Simulation summary

compound  symmetry  case  functional  remark  result
HfZr2SiO8  I-4  -  mBJ  doubtful  average electron effective mass 4.38 mₑ
GaB3N2P2  Imm2  +1.6% biaxial strain in the (010) plane, other dimensions held  PBE0  -  calculated direct band gap 3.086 eV
Sn2Ge3  R-3m  -1.6% biaxial strain in the (0001) plane  GFN1-xTB (tight binding)  -  mean atomic volume 27.1 Å³ per atom
HfV2H4  I4_1/a  -1% biaxial strain in the (001) plane  PET-OMat-S (machine-learned potential)  -  strain energy 1.321 meV/atom; average in-plane stress (tensile positive) -2.607 GPa